amorphous InGaZnO4 surface with OH at an areal density of 6.9 nm⁻², Al atom (in C3H8AlO2; bonded to 2 O, and to 2 O of the surface) of the adsorbed product of the step O-AlMe(OiPr)* + H2O → O-Al(OH)(OiPr)* + CH4 (earlier: AlMe2(OiPr) monomer binds at O-H and loses Me as CH4), coverage 0.86 per nm²
functional: r2SCAN+rVV10
remark: one small patch, and a learned potential made the glass; the surface is metastable, as it has a lower form; the product may have lower forms
shortest Al–O bond length: 1.70 Å
max. Al-O bond distance: 1.84 Å
distance from Al to the nearest surface O atom: 1.75 Å
longest Al–O(surf) bond length: 1.78 Å
Δz above the uppermost heavy atom of the adsorbate-free surface: 0.6 Å

bare, unpassivated (0001) surface of the α polymorph of Al2O3, surface Al atom (bonded to 3 O, and to O of the adsorbate; 0.4 Å above the adsorbate-free surface's top heavy atom) beside adsorbed atomic O, coverage 0.73 per nm²
functional: r2SCAN+rVV10
shortest Al–O bond length: 1.70 Å
max. Al-O bond distance: 1.81 Å
Al–O(ads) bond length: 1.77 Å

α-cristobalite SiO2(101) with 4.9 single silanols per nm², Al atom (in C2H8AlHfO3; bonded to 2 O and 2 C) of the adsorbed product of the step Hf-O-H* + AlMe3 → Hf-O-AlMe2* + CH4 (earlier: HfCl4 binds at O-H and loses Cl as HCl, then H2O replaces the grafted group's Cl with OH, releasing HCl (three times)), coverage 0.61 per nm²
functional: r2SCAN+rVV10
remark: the product may have lower forms
shortest Al–O bond length: 1.80 Å
max. Al-O bond distance: 1.91 Å
shortest Al–C bond length: 1.95 Å
max. Al-C bond distance: 1.97 Å
Δz above the uppermost heavy atom of the adsorbate-free surface: 2.7 Å